Calculated properties

We ran harmonic transition-state theory on optB88-vdW//rev-vdW-DF2 on MoCl5* → MoCl4* + Cl* on Mo(110) already carrying 14.3 × 10¹⁴ Al adatoms/cm² (surface cell area 1.12 nm²) (remark: the same calculation in rev-vdW-DF2 missed its lab check on clean surfaces' barriers; it may split as it lands; may be too fast, as any rise to the separated fragments isn't counted) and found that its log10 of the forward rate constant in s⁻¹ (200 °C) is 12.2, its log10 of the forward rate constant in s⁻¹ (300 °C) is 12.3 and its log10 of the forward rate constant in s⁻¹ (400 °C) is 12.3.
We ran harmonic transition-state theory on RPBE//rev-vdW-DF2 on MeC(NMe)(NHMe)* → MeC(NMe)2* + H* on Al/Ru-terminated RuAl(110) (HMe-amd: N,N'-dimethylacetamidine, Me-amd: N,N'-dimethylacetamidinate) and found that its log10 of the forward rate constant in s⁻¹ (200 °C) is 9.5, its log10 of the forward rate constant in s⁻¹ (300 °C) is 10.4, its log10 of the forward rate constant in s⁻¹ (400 °C) is 11.0, its log10 of the backward rate constant in s⁻¹ (300 °C, per site at unit coverages) is 2.6 and its log10 of the reaction probability per collision from the gas (300 °C) is -6.4.
When the reaction HCOOH* → HCO* + OH* on Rh(111) precovered with 9.9 F per nm² (1.01 nm² cell) is calculated with harmonic transition-state theory on RPBE//rev-vdW-DF2 (remark: the layer rearranges into a higher form than its reference, and a lower one may exist), the log10 of the forward rate constant in s⁻¹ (200 °C) is -11.6, the log10 of the forward rate constant in s⁻¹ (300 °C) is -7.3, the log10 of the forward rate constant in s⁻¹ (400 °C) is -4.2, the log10 of the backward rate constant in s⁻¹ (300 °C, per site at unit coverages) is 6.8 and the log10 of the reaction probability per collision from the gas (300 °C, if the layer doesn't block it) is -20.0.
When the reaction Ni(iPr-dad)2* → Ni(CH3CH(CH3)NCHCHNC(CH3)CH3)(iPr-dad)* + H* on Al/Ni-terminated NiAl(110) precovered with 0.6 iPr-dad per nm² (1.64 nm² cell, iPr-dad: 1,4-diisopropyl-1,4-diazabutadiene) is calculated with harmonic transition-state theory on r2SCAN+rVV10//rev-vdW-DF2 (remark: the same calculation in rev-vdW-DF2 missed its lab check on clean surfaces' barriers; may be too fast, as any rise to the separated fragments isn't counted), the log10 of the forward rate constant in s⁻¹ (200 °C) is 8.1, the log10 of the forward rate constant in s⁻¹ (300 °C) is 8.8 and the log10 of the forward rate constant in s⁻¹ (400 °C) is 9.2.
When the reaction SiHCl3* → SiCl3* + H* on Ru/Si-terminated CsCl-type RuSi(110) precovered with 12.3 O per nm² (0.97 nm² cell) is calculated with harmonic transition-state theory on RPBE//rev-vdW-DF2 (remark: the surface itself rearranges; the layer rearranges into a lower form than its reference; the layer has a lower arrangement that the search missed; the barrier may be too high, as the path starts above the reactants' lowest state; counts from the reactant's rearranged layer; the top may be too high, as its layer is in a higher form than the reactant's; the search may have missed a lower arrangement of the layer; may include a further rebuilding of the surface; may be too fast, as any rise to the separated fragments isn't counted; the reactant is unbound in this method, so this means little), the log10 of the forward rate constant in s⁻¹ (200 °C) is -10.6, the log10 of the forward rate constant in s⁻¹ (300 °C) is -6.6 and the log10 of the forward rate constant in s⁻¹ (400 °C) is -3.8.
We ran harmonic transition-state theory on rev-vdW-DF2 on the surface reaction Al(C2H5)3Cl* + Cu* → Al(C2H5)2Cl* + Cu(C2H5)* on η2-CuAl(001) (setting b < c < a) with a mixed Al/Cu surface termination (remark: this method missed its lab check on barriers; the saddle is only one stage's, and another may be higher; DFT didn't follow the whole path) and found that its log10 of the forward rate constant in s⁻¹ (200 °C, per site at unit coverages) is 6.6, its log10 of the forward rate constant in s⁻¹ (300 °C, per site at unit coverages) is 7.8, its log10 of the forward rate constant in s⁻¹ (400 °C, per site at unit coverages) is 8.6 and its log10 of the backward rate constant in s⁻¹ (300 °C, per site at unit coverages) is 0.9.
When the reaction CH3CH2I* → C2H5* + I* on Ru(0001) precovered with 1.3 dmbd per nm² (1.59 nm² cell, dmbd: 2,3-dimethylbutadiene) is calculated with harmonic transition-state theory on r2SCAN+rVV10//rev-vdW-DF2 (remark: the same calculation in rev-vdW-DF2 missed its lab check on clean surfaces' barriers; further bonds break past the saddle), the log10 of the forward rate constant in s⁻¹ (200 °C) is 11.6, the log10 of the forward rate constant in s⁻¹ (300 °C) is 11.8, the log10 of the forward rate constant in s⁻¹ (400 °C) is 12.0 and the log10 of the backward rate constant in s⁻¹ (300 °C, per site at unit coverages) is -2.9.
When MoOCl3* → MoOCl2* + Cl* on the Si-terminated Mo5Si3(110) surface is calculated with harmonic transition-state theory on rev-vdW-DF2 (remark: this method missed its lab check on barriers; a bond is so stretched that an adsorbate may be little more than its pieces; the barrier may be too low, as DFT didn't follow the whole path), the log10 of the forward rate constant in s⁻¹ (200 °C) is 10.7, the log10 of the forward rate constant in s⁻¹ (300 °C) is 11.0 and the log10 of the forward rate constant in s⁻¹ (400 °C) is 11.2.